First-principles data

transition-state theory on optB88-vdW//r2SCAN+rVV10 (no better than guessing on published processes) run on wurtzite CoO(0001) with 5.7 bridging OH per nm² (a model of cobalt's native oxide) versus methylated amorphous SiO2 (a model of SiOCH), with 2.8 Si-CH3 and 1.4 OH per nm², initial uptake of bis(ethylcyclopentadienyl)ruthenium after the inhibitor aniline (100 Pa; a full layer wherever it stays), partial pressure of the precursor: 10 Pa (remark: r2SCAN+rVV10 missed its lab check on sticking probabilities; first steps on ideal surfaces, not a film's selectivity; one patch of a glass that a learned potential made; the limits are for a further step that takes 1 s or no time; the slab may have a lower form; this approach missed its lab check on selectivity; this method nearly closes the oxide's gap; uptake on SiOCH is rough; uptake on oxidised Co is rough) finished: lower end of the estimated range of log10 of the oxidised Co versus SiOCH uptake-rate ratio at 150 °C = -5.7, log10(r_ox-Co/r_SiOCH) upper bound (150 °C) = 4.3